First-principles data

1. AgPb2O4 in R-3m: r²SCAN volume 16.2 Å³/atom
2. BaAu3GaS4 in P21/c, monoclinic: r²SCAN volume 25.7 Å³/atom
3. Ba2NiPdO5 in P21/c, monoclinic: r2SCAN+U volume 15.7 Å³/atom
4. W4Zn3 in C2/m, monoclinic: r²SCAN volume 15.4 Å³/atom